{"formula": "RbGeIO₆", "sg": "P312, no. 149", "case": "electrons", "xc": "r2SCAN + SOC", "Seebeck coefficient at 900 K (doping 1e+18 per cm³) [μV/K]": -595, "Seebeck coefficient at 900 K (doping 1e+19 per cm³) [μV/K]": -398, "Seebeck coefficient at 900 K (doping 1e+20 per cm³) [μV/K]": -210, "Seebeck coefficient at 900 K (doping 1e+21 per cm³) [μV/K]": -68}